When the Rh_{Mn}⁰ defect in cubic MnRh₂O₄ (Fd-3m, #227) (28-atom simulation cell) is calculated with r2SCAN, the average outward movement of the atoms coordinating the defect site is 0.058 angstrom and the maximum change in position of a host atom is 0.059 angstrom.
We ran rev-vdW-DF2 on the V_{Te}⁰ defect (next to 3 Ge and 3 Y) in trigonal YGe₂InTe₅ (P3m1, #156) (36-atom simulation cell) and found that its average outward movement of the atoms coordinating the defect site is 0.027 angstrom and its maximum change in position of a host atom is 0.175 angstrom.